Computed values

Crystal, Space group, Case, Method, Result
In6AlAs4Sb3, No. 160, +1% biaxial strain in the (0001) plane, DFT (PBE), length of lattice vector a 4.518 angstrom; lattice parameter c 76.27 angstrom; ρ 5.102 g/cm³; average nearest-neighbour interatomic distance 2.703 angstrom; shortest As–X distance (X in the first shell) 2.673 angstrom; distance from arsenic to the furthest atom in its first coordination sphere 2.737 angstrom
AgO, No. 88, +3% biaxial strain in the (100) plane, DFT (PBEsol), E(ε) − E(0) 4.789 meV/atom; mean biaxial stress (tension positive) 2.157 GPa
MnSnBi, No. 69, -0.75% biaxial strain in the (010) plane, DFT (PBE), calculated electronic band gap 0.00 eV
Au2InSnSb2, No. 160, +1.5% uniaxial strain along [0001], DFT-LDA, D(E) averaged from about 0.2 eV below to about 0.2 eV above E_F 0.458 states/eV per atom
Ba2TiVS6, P-3m1, "+1.5% biaxial strain in the (11-20) plane, other dimensions held", DFT-LDA, average nearest-neighbour interatomic distance 2.542 angstrom; shortest Ti–X distance (X in the first shell) 2.396 angstrom; distance from titanium to the furthest atom in its first coordination sphere 2.402 angstrom
WMoS2Se2, -, sheet, GFN1-xTB (tight binding), min. optical phonon freq. at Γ (imag. as negative) 98.38 cm^-1
CuPt-ordered In2PAs, No. 160, -0.5% uniaxial strain along [0001], PBE+D3(BJ), "E(ε) − E(0) 0.201 meV/atom; σ (uniaxial, tension positive) -0.466 GPa"
FeAs, No. 62, on the lattice of FeP, DFT (PBE), average nearest-neighbour interatomic distance 2.229 angstrom; mean distance d_avg of the 8 nearest atoms from the As site 2.378 angstrom